We ran DFT (r2SCAN) on Yb$_{3}$InC [Pm$\bar{3}$m] (uniaxial [111] strain of -0.5%) and found that its electronic DOS in a window of about ±0.2 eV centered on the Fermi energy is 1.388 states/eV per atom, its strain energy per atom is 0.125 meV/atom and its σ (uniaxial, tension positive) is -0.292 GPa.